DFT results

With LDA+SOC, we obtain for Ge3Si8C (Cm) (-4.5% strain applied along the [100] axis) a DOS within ~0.4 eV of EF of 0.094 states/eV per atom.
Calculations on carborundum (P3m1) with PW91 yield a DOS within ~0.4 eV of EF of 0.223 states/eV per atom.
Calculations on C14 Laves phase NbFe2 (P63/mmc) (+2% biaxial strain in the (0001) plane, other dimensions held) with PBE yield a DOS within ~0.4 eV of EF of 1.389 states/eV per atom, a spin polarization P close to the Fermi level of -5.24 %, a largest local magnetic moment (spin contribution) of 1.545 Bohr magnetons and an average in-plane stress (tensile positive) of 7.407 GPa.
With r²SCAN, we obtain for GeSi9C4 (Cm) (ε_biax = +1.5% in the (100) plane, all other strains zero) a DOS within ~0.4 eV of EF of 0.069 states/eV per atom, a strain-induced change in total energy of 6.612 meV atom⁻¹ and an average in-plane stress (tensile positive) of 4.940 GPa.
With PBE, we obtain for Hf3CN2 (P6322) (+2.4% biaxial strain in the (0001) plane) a DOS within ~0.4 eV of EF of 0.295 states/eV per atom.
With r²SCAN, we obtain for RhCu3Al8 (C2) a DOS within ~0.4 eV of EF of 0.335 states/eV per atom.
Calculations on Nb4VSe8 (P63/mmc) (pressurized to 8 GPa) with LDA yield a DOS within ~0.4 eV of EF of 0.406 states/eV per atom, a spin polarization P close to the Fermi level of 37.86 % and a largest local magnetic moment (spin contribution) of 1.442 Bohr magnetons.
With r²SCAN, we obtain for Ta2Nb3MoC6 (P3m1) (biaxial ε∥ = -1%, (11-20) plane) a DOS within ~0.4 eV of EF of 0.349 states/eV per atom.
With LDA, we obtain for V2S3Te (P3m1) a DOS within ~0.4 eV of EF of 0.759 states/eV per atom, a spin polarization P close to the Fermi level of -14.13 % and a largest local magnetic moment (spin contribution) of 0.477 Bohr magnetons.
With PBE, we obtain for Au2PdIn3Sn6 (Cm) (biaxial ε∥ = +1.5%, (100) plane) a DOS within ~0.4 eV of EF of 0.423 states/eV per atom.
Calculations on HfZr2NbO8 (Pmm2) (-0.8% uniaxial strain along [001]) with PBEsol (remark: doubtful) yield a DOS within ~0.4 eV of EF of 0.256 states/eV per atom.
Calculations on LiTi2O4 spinel with PBEsol yield a DOS within ~0.4 eV of EF of 0.333 states/eV per atom.
With vdW-DF, we obtain for WNbAl10 (P312) (remark: doubtful) a DOS within ~0.4 eV of EF of 0.290 states/eV per atom.
With LDA, we obtain for Mo2Cu (P-3m1) (on the lattice of Co2Cu) a DOS within ~0.4 eV of EF of 0.756 states/eV per atom.
With WC, we obtain for V3Co4NiSi4 (Pm) a DOS within ~0.4 eV of EF of 0.924 states/eV per atom, a spin polarization P close to the Fermi level of 5.70 % and a largest local magnetic moment (spin contribution) of 0.911 Bohr magnetons.
With r²SCAN, we obtain for NbW2MoS8 (P-6m2) a DOS within ~0.4 eV of EF of 0.183 states/eV per atom.
With PBEsol, we obtain for LuLa4Sc3Si4 (C2/m) (+1% axial strain along [001] at fixed cross-section) a DOS within ~0.4 eV of EF of 1.095 states/eV per atom, a strain-induced change in total energy of 0.904 meV atom⁻¹ and an axial stress under uniaxial loading (tensile positive) of 1.240 GPa.
Calculations on Ta4Ru2C3N3 (P-62m) with PBEsol (remark: doubtful) yield a DOS within ~0.4 eV of EF of 0.548 states/eV per atom.
With PBE, we obtain for Al4ZrC4 (P-3m1) (sheared by +4.5% between the [11-20] and [0001] axes) a DOS within ~0.4 eV of EF of 0.120 states/eV per atom, a strain-induced change in total energy of 8.529 meV atom⁻¹ and a shearing stress (τ) of 5.121 GPa.
With r²SCAN+rVV10, we obtain for TaW2Mo (C2/m) (C2/m order with 44% unlike pairs) a DOS within ~0.4 eV of EF of 0.410 states/eV per atom.
Calculations on Ta5Nb5N12 (P321) with r²SCAN+rVV10 (remark: doubtful) yield a DOS within ~0.4 eV of EF of 0.276 states/eV per atom.
With GFN1-xTB (tight binding), we obtain for GeSi5C5Sn (P3m1) (biaxial ε∥ = -1%, (0001) plane) a DOS within ~0.4 eV of EF of 0.085 states/eV per atom, a strain-induced change in total energy of 3.169 meV atom⁻¹ and an average in-plane stress (tensile positive) of -3.608 GPa.
Calculations on Sn7Si5 (P3m1) (+2.4% strain applied along the [11-20] axis) with PBEsol (remark: doubtful: the k-mesh, or the interpolation on it, may be too coarse) yield a DOS within ~0.4 eV of EF of 0.200 states/eV per atom.
Calculations on Ti4Co7Si6 (Im-3m) with LAK yield a DOS within ~0.4 eV of EF of 0.387 states/eV per atom.